| crystal | space group | system | theory | theoretical bandgap energy [eV] |
|---|---|---|---|---|
| Al2Ga3P3Sb2 | #44 | (1 0 0)-oriented surface, 6.1 Å thick | HSE06 | 0.88 |